With hybrid DFT (HSE06), we obtain for ordered Rb0.5K0.5NaSe0.25S0.75 (I4mm, No. 107) (remark: doubtful: it includes the strain energy of another functional's geometry) an alloy formation enthalpy from the P4mm parent compounds RbKNa2Se2 and RbKNa2S2 of 3.816 meV/atom.